DFT results

Formula	Space group	System	experiment	Functional	Remark	Formation energy per atom [eV per atom]
ordered MnS0.5Te0.5	#166	-	-	PET-OMat-S (machine-learned potential)	-	-0.3
SbAl3P3As	#25	-	-	r2SCAN	doubtful: it includes the strain energy of another functional's geometry	-0.3
ScBa2TaO6	#38	-	-	r2SCAN	-	-3.5
CoNi6Al	P4/mmm	-	-	PBEsol	-	-0.2
CaPbZr2O6	#25	-	-	r2SCAN	-	-3.1
LiRuCd2	#225	-	-	PBE	-	0.1
ZnO	F-43m	-	ZnO (P63mc): formation enthalpy -348.28 kJ/mol, or -1.8048 eV/atom (298.15 K)	PBE+D3(BJ)	-	-1.4
Ge2SbAlS5	#156	-	-	rev-vdW-DF2	-	-0.6
NiMo	#221	-	-	PBE	-	0.3
BiSbTe3	#8	Cm order with 56% unlike pairs	-	LAK	doubtful: it includes the strain energy of another functional's geometry	0.0
AgCu2In	#156	-	-	PW91	-	0.1
ScGaO3	P63/mmc	-	-	PBEsol	-	-2.8
ZrVSi4	#13	-	-	AM05	doubtful: it includes the strain energy of another functional's geometry	-0.6
Ba2LaAg3O7	Pmmm	-	-	vdW-DF2	-	-2.0
InTlTeSe	Ima2	-	-	r2SCAN	-	-0.6
PbCd2S3	#44	-	-	PBEsol	-	-0.5